How well do first-principles methods describe Rb2Mn3S4 (Ibam)?

### Density
| source | value | notes |
|---|---|---|
| r²SCAN+rVV10 | 3.56 g/cm³ | calculated |
| r2SCAN meta-GGA | 3.47 g/cm³ | calculated |
| DFT (PBE) | 3.54 g/cm³ | calculated |
| measured | 3.42 g/cm³ | orthorhombic, Cs2Mn3S4 type, single crystal, X-ray |